r2SCAN meta-GGA gives the TiZnGa2(2 1 0) surface in Pmma, No. 51 a work function of 4.52 eV.

r2SCAN meta-GGA gives Zr4TiZnSb2 in I4/mcm, No. 140 a formation enthalpy of -0.67 eV atom⁻¹.

r2SCAN meta-GGA predicts that Nb8Mo2Co2Pt3 in Pm has a magnetic moment of 0.00 μ_B/atom.

r2SCAN meta-GGA gives the (001) surface of TaGaSb in P4/nmm a work function of 4.72 eV.